{"formula": "PdAuBi6", "sg": "No. 148", "case": "neutral V_Au center, vs. pure elements, 32 atoms/cell", "xc": "WC", "remark": "doubtful: it includes the strain energy of another functional's geometry", "formation energy E_f [eV]": 0.77}
{"formula": "Ni3Cu", "sg": "No. 139", "case": "neutral V_Ni center (site 3 of 3), supercell of 32 atoms, under nickel-rich conditions", "xc": "DFT (r2SCAN)", "formation energy E_f [eV]": 1.51}
{"formula": "CdAl2SnO6", "sg": "No. 164", "case": "neutral V_O center (next to 1 Al), vs. pure elements, 30 atoms/cell", "xc": "rev-vdW-DF2", "formation energy E_f [eV]": 2.23}
{"formula": "Nb2RhAu2", "sg": "No. 71", "case": "neutral V_Rh center, vs. pure elements, 35 atoms/cell", "xc": "hybrid DFT (HSE06)", "remark": "doubtful: it includes the strain energy of another functional's geometry", "formation energy E_f [eV]": 3.99}
{"formula": "Zr4RhCo", "sg": "No. 97", "case": "neutral H_i center, vs. pure elements, 24 atoms/cell", "xc": "DFT-PBEsol", "formation energy E_f [eV]": -0.83}
{"formula": "RbLaTl2I6", "sg": "No. 146", "case": "neutral V_Tl center (site 2 of 2), vs. pure elements, 30 atoms/cell", "xc": "DFT (r2SCAN)", "formation energy E_f [eV]": 2.31}
{"formula": "K2AuAsS4", "sg": "No. 11", "case": "neutral V_K center (11-fold site), vs. pure elements, 32 atoms/cell", "xc": "DFT-PBEsol", "formation energy E_f [eV]": 3.63}
{"formula": "Al5As4Sb", "sg": "Imm2", "case": "neutral As vacancy (site 1 of 2), 30-atom cell, from the pure elements", "xc": "r2SCAN+rVV10", "formation energy E_f [eV]": 4.32}
{"formula": "CsKZnSn", "sg": "No. 40", "case": "neutral V_Cs center, vs. pure elements, 32 atoms/cell", "xc": "DFT (LDA)", "remark": "doubtful: it includes the strain energy of another functional's geometry", "formation energy E_f [eV]": 1.19}
{"formula": "HgZn2SSe2", "sg": "No. 6", "case": "neutral O_i center, vs. pure elements, 24 atoms/cell", "xc": "hybrid DFT (HSE06)", "remark": "doubtful: it includes the strain energy of another functional's geometry", "formation energy E_f [eV]": 0.36}
{"formula": "MgRhCu2", "sg": "No. 123", "case": "neutral Cu_Rh center, vs. pure elements, 32 atoms/cell", "xc": "DFT (LDA)", "remark": "doubtful: it includes the strain energy of another functional's geometry", "formation energy E_f [eV]": 0.28}
{"formula": "Al2PAs", "sg": "No. 115", "case": "neutral As_P center, vs. pure elements, 32 atoms/cell", "xc": "DFT (LDA)", "remark": "doubtful: it includes the strain energy of another functional's geometry", "formation energy E_f [eV]": 0.23}
{"formula": "Ti13Si3", "sg": "No. 25", "case": "neutral V_Si center (site 1 of 3), supercell of 32 atoms, under silicon-rich conditions", "xc": "MACE-MPA-0 (machine-learned potential)", "formation energy E_f [eV]": 3.68}
{"formula": "PbSnS2", "sg": "No. 2", "case": "neutral V_Pb center, vs. pure elements, 32 atoms/cell", "xc": "vdW-DF-cx", "remark": "doubtful: it includes the strain energy of another functional's geometry", "formation energy E_f [eV]": 2.20}
{"formula": "Mg2MoPd9", "sg": "No. 123", "case": "neutral V_Mo center, vs. pure elements, 48 atoms/cell", "xc": "MACE-MPA-0 (machine-learned potential)", "formation energy E_f [eV]": 1.03}
{"formula": "MgLa2YN", "sg": "No. 123", "case": "neutral V_Mg center, vs. pure elements, 30 atoms/cell", "xc": "PET-MAD-S 1.6 (machine-learned potential)", "formation energy E_f [eV]": 1.39}
{"formula": "TaTe3", "sg": "No. 11", "case": "neutral V_Te center (site 5 of 6), supercell of 32 atoms, under tantalum-rich conditions", "xc": "rVV10", "remark": "doubtful", "formation energy E_f [eV]": 1.85}
{"formula": "La4As3Se", "sg": "No. 13", "case": "neutral V_As center (site 1 of 3), vs. pure elements, 32 atoms/cell", "xc": "DFT-PBEsol", "formation energy E_f [eV]": 3.78}
{"formula": "InTeI", "sg": "No. 12", "case": "neutral In_Te center, vs. pure elements, 36 atoms/cell", "xc": "r2SCAN+D3(BJ)-ATM", "remark": "doubtful: it includes the strain energy of another functional's geometry", "formation energy E_f [eV]": 2.24}
{"formula": "Mg2Pd9In", "sg": "No. 123", "case": "neutral Mg_Pd center (site 3 of 4), vs. pure elements, 24 atoms/cell", "xc": "r2SCAN+SOC", "remark": "doubtful: it includes the strain energy of another functional's geometry", "formation energy E_f [eV]": -0.88}
{"formula": "La8As3PSe4", "sg": "No. 166", "case": "neutral H_i center, vs. pure elements, 32 atoms/cell", "xc": "PET-MAD-S 1.6 (machine-learned potential)", "formation energy E_f [eV]": -0.17}
{"formula": "InGaAsSb", "sg": "No. 115", "case": "neutral Ga_In center, vs. pure elements, 32 atoms/cell", "xc": "DFT (r2SCAN)", "formation energy E_f [eV]": -0.03}
{"formula": "Ru5CuAl6", "sg": "No. 71", "case": "neutral N_i center, vs. pure elements, 24 atoms/cell", "xc": "DFT-PBEsol", "formation energy E_f [eV]": 1.03}
{"formula": "TiWCoPt", "sg": "No. 47", "case": "neutral V_Pt center, vs. pure elements, 32 atoms/cell", "xc": "N12", "remark": "doubtful: it includes the strain energy of another functional's geometry", "formation energy E_f [eV]": 3.98}
{"formula": "HgZn2SeTe2", "sg": "I-4m2", "case": "neutral Te vacancy, 30-atom cell, from the pure elements", "xc": "LAK", "remark": "doubtful: it includes the strain energy of another functional's geometry", "formation energy E_f [eV]": 0.63}
{"formula": "HfZr2TiN4", "sg": "No. 156", "case": "neutral V_N center (next to 2 N, 3 Ti and 3 Zr), vs. pure elements, 32 atoms/cell", "xc": "PET-OMAD-S (machine-learned potential)", "formation energy E_f [eV]": 2.96}
{"formula": "Ca2HfPt4Ga3", "sg": "P-4m2", "case": "neutral C interstitial, 30-atom cell, from the pure elements", "xc": "PET-OMat-S (machine-learned potential)", "formation energy E_f [eV]": 1.45}
{"formula": "BaCa2Ti2H14", "sg": "I4/mmm", "case": "neutral H vacancy (4-fold site), 38-atom cell, from the pure elements", "xc": "AM05", "remark": "doubtful: it includes the strain energy of another functional's geometry", "formation energy E_f [eV]": 0.84}
{"formula": "Hf5CuZn4", "sg": "No. 123", "case": "neutral V_Hf center (site 1 of 3), vs. pure elements, 40 atoms/cell", "xc": "BEEF-vdW", "remark": "doubtful: it includes the strain energy of another functional's geometry", "formation energy E_f [eV]": 1.53}
{"formula": "Be17Hf2", "sg": "No. 166", "case": "neutral V_Hf center, supercell of 38 atoms, under beryllium-rich conditions", "xc": "PET-MAD-S 1.6 (machine-learned potential)", "formation energy E_f [eV]": 2.86}
{"formula": "TiAlTa2C4", "sg": "P2/m", "case": "neutral Ta vacancy (site 2 of 2), 32-atom cell, from the pure elements", "xc": "r2SCAN+rVV10", "formation energy E_f [eV]": 7.22}
{"formula": "V2AlN", "sg": "No. 194", "case": "neutral Al_V center, vs. pure elements, 32 atoms/cell", "xc": "r2SCAN+D3(BJ)-ATM", "formation energy E_f [eV]": 1.24}